Calculated properties

At the HSE level, Ta2V [P4/mmm] shows a density of electronic states g(E) within roughly 0.4 eV on either side of the Fermi level of 1.146 states/eV per atom.
According to GGA-PBEsol, a neutral Rh vacancy defect in Ca-Mg-Rh compound CaMg8Rh4 [C2/m] (periodic cell with 26 atoms) has a density of electronic states g(E) within roughly 0.4 eV on either side of the Fermi level of 0.495 states/eV per atom.
At the HISS level, Sb substituting for As in La4Ge2As [I-42d] (1 in 4) shows a density of electronic states g(E) within roughly 0.4 eV on either side of the Fermi level of 0.630 states/eV per atom.
At the GGA-PBEsol level, a neutral W-on-Mg antisite defect in Mg-W-Rh compound Mg2WRh3 [P4/mmm] (periodic cell with 24 atoms) shows a density of electronic states g(E) within roughly 0.4 eV on either side of the Fermi level of 0.518 states/eV per atom.
At the GGA-PBEsol level, ordered CaAuMg1.5Zn0.5Ga [C2] shows a density of electronic states g(E) within roughly 0.4 eV on either side of the Fermi level of 0.402 states/eV per atom, a G_VRH of 32.78 GPa, an E_VRH of 82.96 GPa, a highest Γ-point phonon frequency of the simulation cell of 334.0 cm⁻¹, a Voigt-Reuss-Hill Poisson ratio ν_VRH of 0.265 and a longitudinal wave velocity of the polycrystalline aggregate of 4.100 km s⁻¹.
According to r²SCAN, a neutral Al vacancy defect in Hf-Au-Al compound HfAuAl [P-6m2] (periodic cell with 36 atoms) (remark: doubtful) has a density of electronic states g(E) within roughly 0.4 eV on either side of the Fermi level of 0.495 states/eV per atom.
According to r²SCAN, Mn6CoGe (manganese cobalt germanide) [C2/m] (remark: doubtful) has a density of electronic states g(E) within roughly 0.4 eV on either side of the Fermi level of 0.468 states/eV per atom, a DOS spin polarization near E_F of 45.42 % and a maximum spin magnetic moment on a single atom of 3.397 Bohr magnetons.
According to GGA-PBEsol, a Si atom occupying a Ga lattice site in Ca2IrGaO6 (calcium iridium gallium oxide) [C2/m] (1/4 substitution) has a density of electronic states g(E) within roughly 0.4 eV on either side of the Fermi level of 0.484 states/eV per atom, a DOS spin polarization near E_F of -23.88 %, a total spin moment per cell of 5.317 Bohr magnetons and a maximum spin magnetic moment on a single atom of 0.592 Bohr magnetons.
According to GGA-PBEsol, Zr substituting for Y (7-fold site) in Y4Ir2Pd [R-3m] (1 in 16) has a density of electronic states g(E) within roughly 0.4 eV on either side of the Fermi level of 0.552 states/eV per atom.
According to r²SCAN, the Rh-Ni-Zn compound RhNiZn2 [Fm-3m] has a density of electronic states g(E) within roughly 0.4 eV on either side of the Fermi level of 0.365 states/eV per atom.
According to r²SCAN+D3(BJ), a neutral Bi-on-Cu antisite defect in Bi2Cu2CaO4Se2 [I4/mmm] (periodic cell with 33 atoms) has a density of electronic states g(E) within roughly 0.4 eV on either side of the Fermi level of 0.400 states/eV per atom.
According to GGA-PBEsol, a W atom occupying a vanadium lattice site in V-Pt-Ga compound VPtGa [Cmcm] (1/8 substitution) has a density of electronic states g(E) within roughly 0.4 eV on either side of the Fermi level of 0.862 states/eV per atom, a DOS spin polarization near E_F of 5.43 %, a total spin moment per cell of 0.629 Bohr magnetons and a maximum spin magnetic moment on a single atom of 1.433 Bohr magnetons.
At the HSE level, neutral interstitial O in Pt-Ni-Al compound PtNi5Al6 [Pmmm] (periodic cell with 24 atoms) shows a density of electronic states g(E) within roughly 0.4 eV on either side of the Fermi level of 0.260 states/eV per atom.
At the r²SCAN level, BaAs3 [C2/m] shows a density of electronic states g(E) within roughly 0.4 eV on either side of the Fermi level of 0.095 states/eV per atom.
According to HSEsol, a Sb atom occupying a Ga lattice site in rock-salt GaTe [Fm-3m] (1/16 substitution) has a density of electronic states g(E) within roughly 0.4 eV on either side of the Fermi level of 0.341 states/eV per atom.
According to r²SCAN, Ga substituting for Si in Fe5Si [Cmmm] (1 in 6) has a density of electronic states g(E) within roughly 0.4 eV on either side of the Fermi level of 0.611 states/eV per atom, a DOS spin polarization near E_F of -22.20 %, a total spin moment per cell of 69.52 Bohr magnetons and a maximum spin magnetic moment on a single atom of 2.555 Bohr magnetons.
At the WC level, a neutral Ga vacancy defect (site 3 of 3) in Sr-Zn-Ga-Al compound Sr2ZnGa4Al3 [P-4m2] (periodic cell with 30 atoms) shows a density of electronic states g(E) within roughly 0.4 eV on either side of the Fermi level of 0.289 states/eV per atom.
At the GGA-PBEsol level, NiCu2Zn3 [P4/mmm] shows a density of electronic states g(E) within roughly 0.4 eV on either side of the Fermi level of 0.338 states/eV per atom, a G_VRH of 51.82 GPa, an E_VRH of 139.0 GPa, a second-order elastic constant C11 of 221.7 GPa, a second-order elastic constant C12 of 82.12 GPa and a second-order elastic constant C13 of 134.4 GPa.
According to r²SCAN, an Ir atom occupying a vanadium lattice site in TiAl3-type Pt3V (1/8 substitution) has a density of electronic states g(E) within roughly 0.4 eV on either side of the Fermi level of 0.847 states/eV per atom, a DOS spin polarization near E_F of 28.06 %, a total spin moment per cell of 6.208 Bohr magnetons and a maximum spin magnetic moment on a single atom of 1.492 Bohr magnetons.
At the LDA level, Al2PtIr2MnHf2 [P-4m2] shows a density of electronic states g(E) within roughly 0.4 eV on either side of the Fermi level of 0.403 states/eV per atom.
According to HSE, the V-Al compound V3Al [Pm-3n] has a density of electronic states g(E) within roughly 0.4 eV on either side of the Fermi level of 1.147 states/eV per atom.
According to vdW-DF-cx, an As atom occupying an Au lattice site in Ti-Au compound TiAu4 [C2/m] (1/24 substitution) has a density of electronic states g(E) within roughly 0.4 eV on either side of the Fermi level of 0.596 states/eV per atom.
At the GGA-PBEsol level, a Pb atom occupying a Bi lattice site in Mg-In-Bi compound MgIn8Bi6 [R-3] (1/12 substitution) shows a density of electronic states g(E) within roughly 0.4 eV on either side of the Fermi level of 0.412 states/eV per atom.
At the r²SCAN level, the Pt-Ni compound Pt3Ni4 [R3m] shows a density of electronic states g(E) within roughly 0.4 eV on either side of the Fermi level of 0.866 states/eV per atom, a DOS spin polarization near E_F of -58.00 % and a maximum spin magnetic moment on a single atom of 1.032 Bohr magnetons.